[r²SCAN] Ge2LaOs2Si4Y (#38): formation energy from the elements = -0.6 eV/atom
[rVV10] HgPSb (#156): formation energy from the elements = 0.1 eV/atom
[GAM] CsScCdI6 (P312) (remark: doubtful: it includes the strain energy of another functional's geometry): formation energy from the elements = -1.1 eV/atom
[r²SCAN] Fe2InMoN (#123): formation energy from the elements = 0.0 eV/atom